* Ca4Sc3N5 in #71: r2SCAN shear modulus G 43 GPa, Young's modulus 107 GPa
* RbTlAl2O4 in #146: r2SCAN net magnetic moment μ 0.00 μB/atom